1. amorphous SiOₓ with x = 1.75 (modelled as Si40O70), reaction Si-O + H2O → Si-OH + H-O of one molecule with one Si-O bond, at one 1.63 Å bond picked as typical, with the attacked Si bonded to 4 O, and the leaving O to 2 Si at an angle of 139° to the bond: r2SCAN on r2SCAN+rVV10 geometries (remark: not checked against measurements; the glass is a bond-switching model) insertion energy of the intact molecule from the gas phase to a site beside the bond in the empty glass -0.42 eV
2. HfAl2O5 glass, reaction Hf-O + H2O → Hf-OH + H-O of one molecule with one Hf-O bond, at one 2.23 Å bond picked as typical, with the attacked Hf bonded to 5 O, and the leaving O to 1 Al and 2 Hf at angles of 100° and 140° to the bond, in the product: r2SCAN+rVV10 (remark: a learned potential made the glass; other bonds change too; the molecule falls apart with no barrier) internuclear distance r between the attacked hafnium and the leaving oxygen 3.52 Å, d(Hf–O) between the attacked atom and the O from the molecule 2.04 Å, O(molecule)–H(transferred) distance 1.58 Å, leaving O–transferred H separation 0.99 Å
3. surface reaction CH2CHCHCH2_ads → CH2CHCHCH_ads + H_ads on single-crystal Ru(0001): harmonic transition-state theory on RPBE//rev-vdW-DF2 log10 kf(200 °C) in s⁻¹ 10.0, log10 kf(300 °C) in s⁻¹ 10.6, log10 kf(400 °C) in s⁻¹ 10.9, log10(k_rev/s⁻¹) at 300 °C, per site at unit coverages 7.3, log10 of the reaction probability per incident gas molecule at 300 °C 0.0
4. the gas-phase dissociative electron attachment e⁻ + CHF2CF2CH2F → CH2FCF2⁻ (as loosely held pieces) + CHF2, parent molecule: 1,1,2,2,3-pentafluoropropane: CCSD(T)//ωB97X-D3(BJ) (remark: not checked against measurements) 0 K thermochemical threshold energy 1.75 eV
5. InGaZnO4 in the amorphous phase, O atom (bonded to 1 In, 1 Ga and 1 Zn; 3.17 Å from the defect) at interstitial H (charge +1; as a hydroxyl; nearest metals Ga at 2.5 Å, Zn at 2.5 Å, Zn at 2.5 Å, Zn at 2.6 Å and Ga at 3.0 Å): HSE06 on r2SCAN geometries (remark: such values missed their lab check; a learned potential made the glass) ¹⁷O QCC (C_Q) 4.05 MHz
6. Mg + Rh system (two neutral atoms in free space), lowest electronic state found, relative to the separate atoms: scalar-relativistic ωB97M-V (remark: not checked against measurements) interaction energy at a separation of 0.2 Å 9900.3 eV, interaction energy at a separation of 0.25 Å 6073.1 eV, interaction energy at a separation of 0.3 Å 3970.4 eV, interaction energy at a separation of 0.35 Å 2747.5 eV, interaction energy at a separation of 0.4 Å 1977.3 eV, interaction energy at a separation of 0.45 Å 1430.8 eV
7. a free-standing (011) film of 8 cation layers cut from polar orthorhombic (Pca21) HfO2, polar axis c, with 3 NH3 taken up on each face per 37 Å² cell: r2SCAN+rVV10 (remark: not checked against measurements) relative energy of the parent bulk polymorph, referenced to bulk monoclinic P21/c 44.8 meV per cation
8. an extra V atom in amorphous Ta36Si14N50, relaxed from the largest voids, mean over sites: r2SCAN (remark: not checked against measurements; a learned potential made the glass; the glass settled further at some sites) solution energy referenced to bulk V -0.67 eV
9. gas-phase reaction [GaCl2Br]2 → 2 GaCl2Br: a collision-limit estimate on CCSD(T)//PBE0-D3(BJ) (remark: not checked against measurements) log10(k∞,max/s⁻¹) at 200 °C 8.8, log10(k∞,max/s⁻¹) at 300 °C 10.6, log10(k∞,max/s⁻¹) at 400 °C 11.9
10. Al(C2H5)I2 adsorbed on Al-terminated θ-CuAl2(001): RPBE//rev-vdW-DF2 (remark: the same calculation in rev-vdW-DF2 missed its lab check on binding energies) Gibbs free energy change on adsorption (harmonic) at 200 °C and 10 Pa 0.31 eV, Gibbs free energy change on adsorption (harmonic) at 300 °C and 10 Pa 0.59 eV, Gibbs free energy change on adsorption (harmonic) at 400 °C and 10 Pa 0.86 eV
11. a Si dangling bond (backed by three Si) near the interface of Si2N2O on Si(001), 1.0 Å into the Si from interface 2, total charge 0, reaction: Si-H → H in one of that atom's back bonds: r2SCAN (remark: one path at one site in one model; the same calculation in HSE06 missed its lab check) activation energy of the forward reaction 1.63 eV, reverse activation energy 0.23 eV, reaction energy, ΔE 1.39 eV
12. LaOs2Si2 (I4/mmm): r2SCAN (remark: not checked against measurements) ballistic conductance per unit area across the (001) plane 0.622 ×10¹⁵ S/m², ballistic conductance per unit area across the (100) plane 0.376 ×10¹⁵ S/m², ballistic conductance per unit area across the (110) plane 0.382 ×10¹⁵ S/m², ballistic conductance per unit area across the (101) plane 0.425 ×10¹⁵ S/m², ballistic conductance per unit area across the (111) plane 0.389 ×10¹⁵ S/m², orientation-averaged ballistic conductance per unit area 0.467 ×10¹⁵ S/m²
13. amorphous Si4O5N2, one NO molecule, at one cell's bottleneck, in a ring of 7 Si, 4 N and 3 O atoms, centred 1.99 Å from the nearest atom of the undisturbed glass, closest contact N to N 2.38 Å, at the transition state: r2SCAN+rVV10 (remark: a learned potential made the glass; the search can miss sites where the gas takes an electron or reacts) highest harmonic frequency of the guest (host atoms fixed) 1910 cm-1, 2nd highest harmonic frequency from the guest-only partial Hessian 310 cm-1, ω_harm of the guest (3rd highest mode, fixed host) 290 cm-1, harmonic vibrational frequency of the guest's 4th highest mode with the glass atoms frozen 240 cm-1, harmonic vibrational frequency of the guest's 5th highest mode with the glass atoms frozen 190 cm-1
14. bare α-Al2O3(0001), recoil ejection of Al from the surface, kick along the outward normal to the Al atom, which has 3 Al-O bonds to the surface and is outermost, 1.37 nm² cell at 0 K: r2SCAN molecular dynamics (remark: not checked against measurements; from the kinematics of one elastic head-on hit from behind, so not a sputtering threshold) lowest helium ion kinetic energy that can impart the threshold recoil 37.6 eV, lowest neon ion kinetic energy that can impart the threshold recoil 17.3 eV, lowest argon ion kinetic energy that can impart the threshold recoil 17.6 eV, lowest krypton ion kinetic energy that can impart the threshold recoil 22.9 eV, lowest xenon ion kinetic energy that can impart the threshold recoil 29.9 eV, min. e-beam energy for threshold recoil 177 keV
15. reactant complex of the gas-phase ligand exchange SiH3N(CH3)2 + Al(C2H5)3 → SiH2(CH2CH3)(N(CH3)2) + AlH(C2H5)2, singlet: r2SCAN-D4//ωB97X-D3(BJ) (remark: not checked against measurements) enthalpy minus the summed enthalpies of the isolated reactants, all at 298 K -89.3 kJ/mol
16. bare tungsten(110), reaction Mo(cht)(CO)3 → Mo(cht)(CO)2* + CO* (Mo(cht)(CO)3 = tricarbonyl(cycloheptatriene)molybdenum) at a full inhibitor layer of 3-hexyne (bound by hexyne → C6H9* + ½ H2; 3.4 per nm²), 1.48 nm² cell: r2SCAN+rVV10 (remark: not checked against measurements; a product has no bond to the surface, and might desorb) reaction energy to the adsorbed products, relative to the separated reactants 1.15 eV
17. NH2/NH-terminated a-Si3N4 (4.3 NH2 nm⁻², 4.3 NH nm⁻²), etch step (*N)3Si(NH2) + HF(g) → (*N)3SiF + NH3(g) (HF replacing NH2), at the Si that starts bonded to N at 1.73, N at 1.73, N at 1.79 and N at 1.79 Å, whose 1.73 Å bond breaks, 1.16 nm² cell: rev-vdW-DF2//r2SCAN+rVV10 (remark: not checked against measurements; one patch of a glass that a learned potential made; one site of one small amorphous model; the surface is metastable, as it has a lower form) initial-state adsorption energy Ead (negative for binding) -0.97 eV
18. (20-23)/(20-23) symmetric tilt interface with common [1-210] axis between two grains of hcp Zr: PBEsol (remark: not checked against measurements; the work of separation may be too high; may depend on the cell's size) work of separation into two free surfaces 3.15 J/m^2
19. addition reaction WO2Cl2 + SiH4 → W(SiH3O)(OH)Cl2 in the gas phase: ωB97M-V//ωB97X-D3(BJ) (remark: not checked against measurements; strong spin-orbit coupling is left out) ΔH of reaction at 298 K -1.0 kJ/mol, ΔrG(100 °C, 1 bar) 34.5 kJ/mol, ΔrG(200 °C, 1 bar) 45.4 kJ/mol, ΔrG(300 °C, 1 bar) 56.3 kJ/mol, ΔrG(400 °C, 1 bar) 67.1 kJ/mol
20. bare molybdenum(110), reaction Hthd → C11H19O2* + H* (by C-H scission; Hthd = 2,2,6,6-tetramethyl-3,5-heptanedione (enol)), 1.54 nm² cell: optB88-vdW//r2SCAN+rVV10 (remark: r2SCAN+rVV10 missed its lab check on barriers) activation barrier relative to the adsorbed state 0.76 eV, ΔETS (vs. separated reactants) -1.97 eV
21. the gas-phase ion-pair formation e⁻ + RhH(PF3) → RhH⁺ + PF3⁻ + e⁻: B2GP-PLYP-D3(BJ)//ωB97X-D3(BJ) (remark: not checked against measurements) 0 K thermochemical threshold energy 11.16 eV
22. the reaction BHCl* → BH* + Cl* on Cu(111): optB88-vdW//rev-vdW-DF2 (remark: the same calculation in rev-vdW-DF2 missed its lab check) activation energy from the adsorbed reactant 0.46 eV
23. diamond (C), Ni_C, net spin 1 μB at charge +1 and 2 μB at charge 0: r2SCAN (remark: the spin is unsure) ΔQ in the one-dimensional configuration coordinate diagram (+1/0) 0.81 amu^½ Å, peak atomic displacement for the +1/0 charge-state pair 0.08 Å
24. zinc-blende SiGe (#216), bromine diffusing interstitially, an ordered alloy, path: the lowest for long-range travel, charge -1: r2SCAN (remark: a rival form or path lies close; not checked against measurements) migration volume (positive if pressure raises the barrier) 2.0 Å^3, minimum ∂Em/∂ε_biax over orientations, (001) plane, tensile strain positive -49 meV/%, maximum ∂Em/∂ε_biax over orientations, (001) plane, tensile strain positive 55 meV/%, min. dE_m/dε over orientations (uniaxial stress ∥ [110], tensile ε > 0) -53 meV/%, largest (most positive) strain coefficient of the migration energy among orientations, under uniaxial tension along [110] 91 meV/%